## In2MnZnF6 in Fm-3m, -2% biaxial strain in the (110) plane
PBEsol+SOC results
net magnetic moment μ: 0.50 μ_B/atom

## Cs2NaLiSe2 in P-4m2
HISS results
remark: doubtful: it includes the strain energy of another functional's geometry
energy relative to the composition-weighted average of CsNaSe and CsLiSe in their P4/nmm forms: 21.91 meV per atom

## SrFe2SiP in I4mm
r2SCAN+rVV10 results
average volume per atom: 16.2 Å^3/atom

## YRuZn2 in I4/mmm
PET-OMAD-S (machine-learned potential) results
average volume per atom: 16.3 Å^3/atom